First-principles data

According to MACE-MPA-0 (machine-learned potential), Ir₂Ti₂Ca (I4/mmm, tetragonal) (remark: without LO-TO splitting) has a top zone-centre optical mode of 254 1/cm.